Computed values

| formula | symmetry | system | method | calculated minimum vertical band gap [eV] |
|---|---|---|---|---|
| ordered Si₀.₅Sn₀.₅ | R-3m | (0001) face, H-capped slab of thickness 13.7 Å | HSE06@PBE | 1.191 |
| Na₄H₃F | P4/mmm | (110) face, 4.8 Å thin film | HSE06@PBE | 4.200 |